Simulation summary

ordered In0.5Al0.5P0.5As0.5 (No. 156) by PET-OMat-S (machine-learned potential) → volume 24.9 Å³/atom
NbVAs2Cl2 (No. 10), substitutional Ta on the Nb site (Ta_Nb), site fraction 1/4 by PBEsol (remark: doubtful: the cell may not be fully relaxed) → substitution energy 0.30 eV
GaIn2As2Sb (No. 44), (010) slab, slab thickness = 19.6 Å by PBE → mean distance to the nearest neighbour 2.592 Å, distance between the film's outermost nuclei 17.77 Å, shortest distance between two atoms 2.499 Å
B1 CaSe, (110) slab, slab thickness = 8.4 Å by revTPSS → surface energy 0.82 J/m2
ThGeSe (No. 139), neutral antisite Ge on the Se sublattice (Ge_Se), 30-atom supercell by r²SCAN → mean outward shift of the defect site's first shell of neighbours 0.022 Å, largest shift of a host atom 0.043 Å
InI, (001) film, about 12 Å thick, with K for the outermost In by PBEsol → calculated smallest direct gap 2.000 eV
Ni (Fm-3m), (001) surface, 6.9 Å film by PBEsol → surface energy 2.64 J/m2 [measured: Ni (Fm-3m): mean surface energy 1.9 J/m²]
Ti4CN3 (No. 65), neutral antisite C on the N sublattice (C_N) (site 1 of 2), 32-atom supercell by r²SCAN → mean outward shift of the defect site's first shell of neighbours -0.018 Å, largest shift of a host atom 0.028 Å
GaP, (110) slab, slab thickness = 7.8 Å by HSE06 → calculated smallest direct gap 2.589 eV [measured: bulk GaP (zincblende, F-43m): smallest direct gap 2.89 eV (0 K)]
NbTiS4 (No. 2) by PBE+D3(BJ) → volume 18.1 Å³/atom
CuTe, substitutional Cl on the Te site (Cl_Te) in a sheet, with 25% chlorine by PBE (remark: doubtful) → work function 4.88 eV
W3Ge2Si4 (Fmm2), (100) surface, 6.9 Å film by optB86b-vdW → density of states within about 0.2 eV of the Fermi level 0.709 states/eV per atom